crystal, symmetry, case, theory, remark, result
Co2AlSb, P4/mmm, -, r²SCAN, -, formation energy per atom -0.04 eV/atom
ScAg3, I4/mmm, (1 1 2) surface, r²SCAN, -, vacuum work function 4.11 eV
RhPtP4, P21/c, -, r²SCAN, -, formation energy per atom -0.69 eV/atom
ordered Ge0.25Si0.75C, P63mc, -, r²SCAN+rVV10, -, formation energy per atom -0.15 eV/atom
Ba4Y3F17, R-3, (12-32) surface, r²SCAN, -, specific surface energy 0.56 J/m2
Sr4Zr2TiO8Se2, Pc, (0 0 1) surface, r²SCAN, -, specific surface energy 1.00 J/m2
CsTiTe2, R-3m, -, r²SCAN+rVV10, the magnetic order is undecided, largest atomic magnetic moment 0.95 μB; magnetisation μ_0M 0.00 T; absolute spin polarisation at the Fermi level 0.00 %; energy gain of the FM state over the most stable alternative spin configuration -1 meV per magnetic atom
Zn2Be3Si5N10, Pc, (0 1 0) surface, r²SCAN, -, specific surface energy 2.40 J/m2
Pb16PdZr3Ti12O48, Pm, -, r²SCANh, -, atomic volume 13.5 Å^3/atom
Cu3As, P63/mmc, -, r²SCAN, -, calculated VBM–CBM gap 0.00 eV
Li8GeO6, P63cm, -, r²SCAN, -, formation energy per atom -2.08 eV/atom
ZnSnN2, P-4m2, start: HSE06, G0W0 from HSE06, -, smallest direct quasiparticle gap from G0W0 on top of HSE06 1.46 eV; G0W0 offset of the lowest direct gap above the band gap (HSE06 starting point) 0.00 eV
Ta4MoS10, Cm, -, r²SCAN+rVV10, -, ρ 6.56 g/cm3; formation energy with respect to competing phases -2 meV atom⁻¹; cohesive energy of the solid 5.84 eV/atom; density of states at the Fermi level 0.23 per eV per atom
ZrZnAlGe, Pmmm, -, r²SCAN, -, magnetic moment 0.00 μB/atom
LiZnBeAlS4, I-4, -, G0W0 from r²SCAN (with r²SCAN's spin-orbit coupling added), -, calculated minimum direct band gap (G0W0+SOC) 5.12 eV; smallest vertical gap minus band gap by single-shot GW including spin-orbit effects 0.00 eV
NaIn7Sb7, P3m1, -, r²SCAN+rVV10, -, ρ 5.55 g/cm3; formation energy with respect to competing phases 11 meV atom⁻¹; cohesive energy of the solid 2.84 eV/atom; density of states at the Fermi level 0.01 per eV per atom